Simulation summary

Ag₂HgI₄ (P2₁/m) | r²SCAN | total magnetic moment per atom 0.00 μB/atom
Tl₂InBr₂Cl (P-3m1) | r2SCAN+rVV10 | total magnetic moment per atom 0.00 μB/atom
Ba₂UO₂Br₂F₄ (I4/mmm), gap: HSE06, wavelength: 318, thickness: 500 | r2SCAN with independent particles and HSE06's gap, at 318 nm | index of refraction at 318 nm 1.85 | birefringence Δn at 318 nm 0.124
Li₂ZnF₄ (C2/m) | r2SCAN+rVV10 | calculated E_g 5.77 eV
Rb₂K₂I (P-3m1) | r2SCAN+rVV10 | bulk modulus B 4 GPa | elastic shear modulus 1 GPa | Young's modulus 4 GPa
SrPt (Cmcm) | r²SCAN | width of the photon-energy range with indefinite permittivity 0.00 eV | metric chroma (C*) 6 | CIELAB L* 70 | a* (redness/greenness) 3 | b* value -5 | minimum plasma energy over polarizations 1.11 eV
D022 ZrAl3 (I4/mmm) | r²SCAN | D_calc 4.09 g cm⁻³ | signed distance to the hull of all other phases (positive above) 33 meV/atom | E_coh 4.61 eV/atom | total density of states (TDOS) at E_F 0.31 per eV per atom; vs experimental value: ZrAl3 (tetragonal, I4/mmm): density 4.1 g/cm³
MgPtSn (P6₃mc) | r²SCAN | width of the photon-energy range with indefinite permittivity 0.00 eV | metric chroma (C*) 3 | CIELAB L* 75 | a* (redness/greenness) 1 | b* value 2 | minimum plasma energy over polarizations 6.49 eV
CsPbSn₄ (P6/mmm) | r2SCAN+rVV10 | ΔE_f -0.12 eV/atom
Pb(HCO2)2 (Imm2) | r2SCAN, of the electrons alone, at long wavelengths | refraction index 1.798 | birefringence δ 0.323
CaGa2S4 (Cccm), temperature: 300 | Boltzmann equation in PET-MAD, on a structure that the potential relaxed and DFT didn't | average κ_L at 300 K (MLIP, BTE) 2.54 W/m-K | lattice thermal conductivity along the most conductive direction at 300 K from the Boltzmann transport equation with a machine-learned potential 4.10 W/m-K | smallest eigenvalue of κ_lat (ML potential, phonon BTE, T = 300 K) 1.71 W/m-K | κ_ph anisotropy ratio (max/min, 300 K, MLFF + BTE) 2.40 | mean phonon thermal conductivity κ_ph at 300 K for isotopically pure material (Boltzmann transport, machine-learned force field) 2.56 W/m-K | MLIP-predicted mean relative line width of the phonon modes at 300 K from the Peierls-Boltzmann equation 2.7 %
NaAl₅Ge (P4/nmm), compare: mixture | BEEF-vdW | energy of formation ΔE_f at the BEEF-vdW level -0.048 eV/atom | BEEF-vdW ensemble standard deviation of the formation energy 0.041 eV/atom | ensemble uncertainty of the reaction energy for formation from the competing phases 8 meV/atom | fraction of ensemble samples in which its formation from the competing phases is energetically favourable 0.0 %